Co2TiGa (Fm-3m)
functional: BLYP
spin contribution to the Co magnetic moment: 0.63 μ_B

LuCoC2 (Amm2)
functional: PBE+D3
spin contribution to the Co magnetic moment: 0.00 μ_B